First-principles data

Within N12, BaPbAl4Se4Te4 [#21] is found to have a calculated energy gap of 1.8 eV.
Within r2SCAN meta-GGA, FeIr2Co [Pmmn] (+2% biaxial strain in the (001) plane, other dimensions held) (remark: doubtful) is found to have an elastic strain energy of 18.38 meV per atom and a mean biaxial stress (tension positive) of 10.72 GPa.
Within GGA-PBEsol, Al2GeSe [#122] (at 4 gigapascals) is found to have a volume of 22 Å^3/atom.
Within SOGGA, SrMg2NiF8 [#10] is found to have a net magnetization of 0.2 Bohr magnetons per atom.
C5H4N2O2 [#11] (uniaxial strain ∥ [010]: -3%) was studied in HSE06+D3 (remark: doubtful), where its reciprocal of the direction-averaged inverse hole effective mass equals 6.484 m_0.
Within SevenNet-l3i5 (machine-learned potential), ordered InP0.375Sb0.625 [#21] is found to have a softest optical mode frequency at q = 0 (negative if unstable) of -33.36 cm⁻¹.
MgZn5Te6 [P3m1] was studied in r2SCAN meta-GGA, where its m_e* equals 0.13 m_0.
Within PET-MAD-S 1.6 (machine-learned potential), Na2CdSiSe4 [#121] is found to have an arithmetic mean of the Voigt and Reuss shear moduli of 5.73 GPa, a Hill-averaged Young's modulus of 16.27 GPa, an elastic tensor component C11 of 42.30 GPa, an elastic tensor component C12 of 34.36 GPa, an elastic tensor component C13 of 23.72 GPa and an elastic tensor component C33 of 52.01 GPa.
Within BLYP+U, Mg2Cr2O7 [C2/m] (spins 120° spiral) is found to have a net magnetization of 0.0 Bohr magnetons per atom.
Within r2SCAN meta-GGA, Ag2NiAu [P4/mmm] (at 3 GPa) is found to have a volumetric strain of -2.064 %.
Within SOGGA, Cu2HgSnSe2Te2 [#1] (P1 ordered phase, 50% dissimilar pairs) is found to have a density of states within about 0.4 eV of the Fermi energy of 0.289 states/eV per atom.
Within PBEsol+DMFT, MnRhAu [#129] is found to have a maximum PM-phase persistent d-shell moment of 3.698 μ_B and a maximum equal-time d-shell moment of 3.837 μ_B.
ScN [#136] (at the lattice parameters of GaN) was studied in GGA-PBEsol, where its reciprocal of the direction-averaged inverse hole effective mass equals 1.451 m_0.
Within r2SCAN meta-GGA, CaRuCuSi2 [#119] (-0.5% equibiaxial strain in (001)) is found to have an a-axis lattice constant of 3.997 Å, a cell length c of 10.16 Å, a ρ_calc of 5.337 g/cm^3, a mean nearest-neighbor separation of 2.520 Å, a minimum distance from Ru to its nearest neighbors of 2.377 Å and a maximum first-shell bond length around ruthenium of 2.377 Å.
beta-acetonitrile (C2H3N) [#36] (at 6 gigapascals) was studied in TASK, where its calculated minimum vertical band gap equals 7.168 eV.
SnH4 [I-43m] was studied in r2SCAN+D3(BJ) (remark: doubtful: two programs disagree under rev-vdW-DF2), where its m_e* equals 0.90 m_0.